First-principles data

crystal & symmetry & system & theory & remark & DOS near EF (about ±0.2 eV) [states/eV per atom] \\
\hline
Rb2PdAgF6 & Fm-3m & - & BLYP & doubtful: a missing or small moment may come from starting with too little spin, or none & 0.386 \\
CuAgBi & P6_3mc & lattice fixed to that of CuInBi & DFT-HSE06 & - & 0.351 \\